Simulation summary

crystal  space group  case  theory  remark  result
zinc-blende InP  F-43m  vacancy of In, charge 0, spin 1/2, about Cs symmetry  r2SCAN on HSE06 geometries  a lower, rearranged state exists; the state is in doubt  total spin-up minus spin-down population of the In atoms 0.61 electrons; total spin-up minus spin-down population of the P atoms 0.39 electrons
gaseous IrO2F  -  name: fluorodioxoiridium  ωB97M-V//ωB97X-D3(BJ)  -  ground state multiplicity M 1
atomic F adsorbed on hydroxylated MgO(111), with 13.1 bridging OH per nm²  -  coverage 1.09 per nm², reacted: on 3 Mg, HO came loose from the slab, and in the surface 3 Mg-O bonds opened  r2SCAN+rVV10  not checked against measurements; other products may be lower  reactive adsorption energy E_ads vs. gas-phase adsorbate (more negative = stronger binding) -2.39 eV
Si(110), with one H on each top Si atom versus amorphous SiO2 with 4.1 OH per nm²  -  initial uptake of SiCl4 with no inhibitor, precursor pressure at the surface 10 Pa  transition-state theory on rev-vdW-DF2//r2SCAN+rVV10 (no better than guessing on published processes)  this method missed its lab check on sticking probabilities; first steps on ideal surfaces, not a film's selectivity; one patch of a glass that a learned potential made; the limits are for a further step that takes 1 s or no time; the reference surface relaxed to a lower form; the slab has a lower form; this approach missed its lab check on selectivity  lower limit of log10 of the uptake rate on H-terminated Si(110) over that on SiO2 (400 °C) -12.4; lower limit of log10 of the uptake rate on H-terminated Si(110) over that on SiO2 (500 °C) -10.7; lower limit of log10 of the uptake rate on H-terminated Si(110) over that on SiO2 (600 °C) -9.3; upper limit of log10 of the uptake rate on H-terminated Si(110) over that on SiO2 (400 °C) -6.5; upper limit of log10 of the uptake rate on H-terminated Si(110) over that on SiO2 (500 °C) -5.6; upper limit of log10 of the uptake rate on H-terminated Si(110) over that on SiO2 (600 °C) -4.9
SiO₂-capped Si₀.₇₅Ge₀.₂₅(110) pseudomorphically strained to silicon  -  O atom (bonded to 2 Si at 1.62 to 1.63 Å with an angle of 145°; 5.5 Å into the amorphous SiO2 from the interface) in a stack  HSE06  one small model of the interface  ground-state O partial charge from intrinsic atomic orbitals -0.91 e
amorphous Al₂O₃ surface bearing 7.2 OH groups per nm²  -  reaction O-H* + Ru(EtCp)2 → O-Ru(EtCp)* + EtCpH (Ru(EtCp)2 = bis(ethylcyclopentadienyl)ruthenium) at a full inhibitor layer of aniline (bound by aniline + OH* → C6H6N* + H2O; 4.5 per nm²), less one molecule per cell,, surface cell area 1.11 nm², p = 10 Pa  transition-state theory on HSE06-D3(BJ)//r2SCAN+rVV10  not checked against measurements; a surface atom is drawn up, over an unknown barrier; crowded by its periodic images; from a constrained structure, not a true saddle; one patch of a glass that a learned potential made; the final products' energy is unknown; the slab has a lower form; with estimated vibrations  log10 of the net rate per site in s⁻¹ at 150 °C, ignoring competing reactions -53.8; log10 of the net rate per site in s⁻¹ at 250 °C, ignoring competing reactions -44.0; log10 of the net rate per site in s⁻¹ at 350 °C, ignoring competing reactions -37.3
adsorbed CH₃C(O)O on Mo(321)  -  -  rev-vdW-DF2  -  adsorbate net charge from Bader charge analysis -0.67 e; ΔWF on adsorption, 1.11 nm² per adsorbate -0.54 eV; highest-frequency harmonic mode of the adsorbate 3073 cm^-1
lanthanum aluminum germanide  I4₁md  DFT-r2SCAN optimised crystal structure  r2SCAN  -  average carrier speed at the Fermi level 4.57 ×10⁵ m/s
S substituting for Mo at the coincidence interface of tetragonal MoSi₂(110) with Ta-terminated WC-type TaN(0001)  -  most open Mo site, solute density 1/0.71 nm⁻², coincidence cell 4:9, twist 0.1°, ε(TaN) = 2.8%, 2.5%  r2SCAN  not checked against measurements; an idealized interface, with no sites tried inside the TaN; the solute relaxes over 1 Å off that site  energy of the segregated solute minus that of the solute on a substitutional site in bulk MoSi₂ -3.50 eV
a-SiCN:H with 39 at.% H (modeled as Si₃₆N₂₂C₂₈H₅₄)  -  reaction Si-H + H2 → Si-H + H2 of one molecule with one Si-H bond, for a representative 1.5 Å bond between the Si under attack (bound to 1 H, 1 N, 2 C) and the leaving-group H (bound to 1 Si)  r2SCAN on r2SCAN+rVV10 geometries  not checked against measurements; the glass is a bond-switching model  relative energy ΔE of the reactant complex (free gas + empty glass = 0) -0.01 eV
H-covered Si(001)-2×1  -  reaction SiH4(g) + H* → SiH3* + H2(g) (exchange with a surface group; the molecule's Si atom gives one of its own H atoms to the leaving group, and takes the surface's) at a surface Si atom, 2.36 nm² cell  HSE06-D3(BJ)//r2SCAN+rVV10  not checked against measurements  activation barrier relative to the adsorbed state 2.47 eV; ETS relative to separated reactants 2.17 eV; Eb,rev referenced to the adsorbed products 2.50 eV; maximum uphill energy along the full pathway through desorption, from any state to any later one 2.47 eV
amorphous Ta₂O₅ surface bearing 4.7 OH groups per nm²  -  reaction O-H* + MoO2Br2 → O-MoOBr2(OH)*, 1.27 nm² supercell  HSE06-D3(BJ)//r2SCAN+rVV10  r2SCAN+rVV10 missed its lab check on barriers; a higher saddle may lie on the way; includes a surface proton's move; one patch of a glass that a learned potential made; other bonds change too; the slab has a lower form  activation energy from the adsorbed state 0.27 eV
tetragonal P42/nmc Hf₀.₅Zr₀.₅O₂ with Si substituting 6.25% of the cations  -  in-plane lattice fixed to the polar phase's (001) plane at -2% biaxial strain, most stable orientation of this phase, one Hf₁₅Zr₁₅Si₂O₆₄ special quasirandom structure  r2SCAN+rVV10  the tetragonal cell is distorted, and is tetragonal only on average  average volume per cation 33.31 Å³; mean in-plane stress (tensile positive) -1.1 GPa
gas-phase silyl group transfer between TiF₄ and SiH₂Cl₂ producing Ti(SiHCl₂)F₃ and HF  -  -  transition-state theory with Eckart tunneling on r2SCAN-D4//ωB97X-D3(BJ)  not checked against measurements  base-10 logarithm of the limiting high-pressure rate constant k∞ in cm³ molecule⁻¹ s⁻¹ at 100 °C -41.7; base-10 logarithm of the limiting high-pressure rate constant k∞ in cm³ molecule⁻¹ s⁻¹ at 200 °C -35.7; base-10 logarithm of the limiting high-pressure rate constant k∞ in cm³ molecule⁻¹ s⁻¹ at 300 °C -31.9; base-10 logarithm of the limiting high-pressure rate constant k∞ in cm³ molecule⁻¹ s⁻¹ at 400 °C -29.1
unsupported (001) thin film of brookite-phase TiO₂ with 6 cation layers  -  hkl in the 9.2 × 5.4 × 5.1 Å cell setting, 2 NH₃/50 Å² adsorbed on each face  one-shot HSE06 on r2SCAN+rVV10 orbitals and geometries  not checked against measurements; sensitive to the arrangement of H  IP − IP_bare (each from the bulk valence band edge and averaged over both faces) -1.31 eV
perovskite SrTiO3 with 1 Sr vacancy and 1 O vacancy in 4 formula units  -  lowest arrangement found, stress-free, space group P1, pseudocubic axes a ≤ b ≤ c  PBEsol on r2SCAN+rVV10 geometries  not checked against measurements  avg. O Born effective charge (BEC, aa component) -2.93 e; ⟨Z*bb⟩ of O -2.63 e; average dynamical effective charge of oxygen in the c direction -2.77 e
zinc blende GaN with Zn on 16.7% of the cation sites and Si on 16.7% of the cation sites  -  stress-free, one quasi-random Ga32Zn8Si8N48 cell  LDA  the same calculation in HSE06 missed its lab check  calculated energy gap (counting any defect levels) 1.77 eV
InGaZnO₄ in a low-density amorphous state at 5.53 g/cm³  -  O atom (bonded to 1 Ga and 2 Zn at 1.83 to 1.91 Å), defect-free, melt-quenched sample 3  r2SCAN  such values missed their lab check; a learned potential made the glass  C_Q(¹⁷O) 4.63 MHz; ηQ 0.72
the gas-phase dissociative ionization e⁻ + IrO2(OH) → IrO2⁺ + OH + 2 e⁻  -  -  B2GP-PLYP-D3(BJ)//ωB97X-D3(BJ)  not checked against measurements  0 K thermochemical limit for the reaction 13.84 eV
amorphous In-Ga-Zn-O (In:Ga:Zn = 3:2:1)  -  Zn atom (bonded to 4 O and 1 H; to 4 O without the defect; 2.19 Å from the defect) at an O vacancy holding two H (charge +2; as one H on metal and a hydroxyl; the missing O was bonded to 2 In, 1 Ga and 1 Zn; nearest metals Ga at 1.9 Å, Zn at 2.4 Å, In at 2.7 Å, In at 3.0 Å and In at 3.7 Å)  r2SCAN  such values missed their lab check; a learned potential made the glass  electric quadrupole interaction constant C_Q(⁶⁷Zn) 32.3 MHz; ηQ 0.41
Gd-doped wurtzite Ga₀.₇₅Sc₀.₂₅N with Gd on 8.33% of cation sites  -  unstressed, disorder represented by a single Ga₃₂Sc₁₂Gd₄N₄₈ quasirandom cell  r2SCAN+rVV10  not checked against measurements  longitudinal sound velocity v33^D 6.74 km s⁻¹
NaCl-type AlN with 25% Mg and 25% Hf substitution on the cation sublattice  -  unstressed, disorder represented by a single Al₂₄Mg₁₂Hf₁₂N₄₈ quasirandom cell  LDA  not checked against measurements  lattice parameter a 4.238 angstrom
bare W(110)  -  reaction HfCp(NMe2)3 → Hf(C5H5)(NMe2)2* + NMe2* (HfCp(NMe2)3 = (cyclopentadienyl)tris(dimethylamido)hafnium) at a full inhibitor layer of isopropanol (bound by iPrOH → C3H7O* + ½ H2; 4.0 per nm²), 1.48 nm² cell  r2SCAN+rVV10  -  QTAIM charge of the reacting W atom at the transition state 0.21 e; QTAIM charge of the reacting Hf atom at the transition state 2.28 e; QTAIM charge of the reacting N atom at the transition state -1.16 e
the reaction CH3CH2CH* → CH3CH2C* + H* on Si-terminated C54-TiSi2(111)  -  -  r2SCAN+rVV10//rev-vdW-DF2  not checked against measurements  reaction energy for separately adsorbed reactants and products 0.09 eV
GeH⁻ + O dissociation channel of electron attachment to an isolated Ge(O)H molecule  -  -  CCSD(T)//ωB97X-D3(BJ)  not checked against measurements  0 K thermochemical limit for the reaction 3.41 eV
amorphous ternary oxide containing gallium and zinc in a mole ratio of 2 to 1  -  O atom (neighbours Ga at 1.87 Å (which has 3 O), Ga at 1.95 Å (5 O), Zn at 2.10 Å (4 O), Ga at 2.20 Å (5 O); 2.94 Å from the defect) at an O vacancy (charge +1; the missing O was bonded to 2 Ga and 2 Zn; nearest metals Ga at 1.8 Å, Ga at 2.0 Å, Zn at 2.5 Å, Zn at 2.5 Å and Zn at 2.8 Å)  r2SCAN  not checked against measurements; a learned potential made the glass; this form is never the stable one in HSE06  Fermi contact coupling A_iso of ¹⁷O -55.4 MHz; principal ¹⁷O HFCC (smallest in magnitude) -45.2 MHz; ¹⁷O HFC tensor principal value of intermediate magnitude -45.4 MHz; principal ¹⁷O HFCC (largest in magnitude) -75.7 MHz
amorphous In-Ga-Zn-O (In:Ga:Zn = 3:1:1)  -  H atom (neighbours In at 1.84 Å (which has 5 O), In at 1.96 Å (4 O); nearest O at 2.79 and 2.80 Å) at an O vacancy holding one H (charge 0; as H on metal; the missing O was bonded to 3 In; nearest metals In at 2.0 Å, In at 2.1 Å, In at 2.1 Å, Ga at 3.5 Å and In at 3.8 Å)  LAK on r2SCAN geometries  not checked against measurements; a learned potential made the glass; it may ionize in a larger cell; this form is never the stable one in HSE06  isotropic hyperfine constant A_iso of ¹H 103 MHz; smallest-magnitude principal value of the ¹H hyperfine tensor 100 MHz; principal hyperfine parameter Aii of ¹H (second largest in magnitude) 102 MHz; principal ¹H hyperfine coupling constant of greatest magnitude 108 MHz
Si(OEt)4 adsorbed on Si0.5Ge0.5(100)-(2×1), with one H on each dimer atom  -  coverage 0.82 per nm², intact  r2SCAN+rVV10  one random arrangement of the alloy  shortest nonbonded Si···H distance between adsorbate Si and surface H 3.05 angstrom
ordered Hf₀.₅Zr₀.₅O₂  Pc  H interstitial defect next to substitutional W on the Hf site, ordered phase of the alloy, minimum-energy defect configuration at each q  HSE06  the supercell may bias an open shell's anisotropy; not checked against measurements  dE_f/dε_∥ ((001) biaxial strain, tension positive, charge state -1, EF = E_VBM) 10 meV/%; first derivative of the defect formation energy with respect to tensile strain, [100] uniaxial stress, q = -1, Fermi level pinned at the top of the valence band 36 meV/%
the Σ19 (331)[1-10] symmetric tilt grain boundary in CsCl-type RuAl  -  -  RPBE  not checked against measurements  interfacial work of separation 3.03 J/m2
monoclinic hafnium oxide  P2₁/c  H interstitial defect next to substitutional Ba on the Hf site, charge -1, C1 symmetry, local vibrational mode: the highest of 2, mainly a stretch of O-H  r2SCAN  the neighbours' giving way would lower it by roughly 1%  anharmonic fundamental frequency in the independent-mode approximation 3355 cm^-1; ν_anh(0→2) 6510 cm^-1; anharmonic fundamental wavenumber with deuterium substituted for hydrogen 2479 cm^-1; anharmonicity-corrected H/D isotopic wavenumber ratio 1.353; anharmonic frequency shift relative to the harmonic value -5.4 %
the reaction Cu(dmap)2* → Cu(CH3N(CH3)CH2C(CH3)O)(dmap)* + H* on Al-terminated θ-CuAl2(001) precovered with 15.9 Al per nm²  -  1.83 nm² cell, dmap: 1-dimethylamino-2-propoxide  harmonic transition-state theory on optB88-vdW//rev-vdW-DF2  the same calculation in rev-vdW-DF2 missed its lab check on clean surfaces' barriers; an adsorbed state may be short-lived; may be too fast, as any rise to the separated fragments isn't counted  log10(k1/s⁻¹), forward step, T = 200 °C -1.2; log10(k1/s⁻¹), forward step, T = 300 °C 1.3; log10(k1/s⁻¹), forward step, T = 400 °C 3.1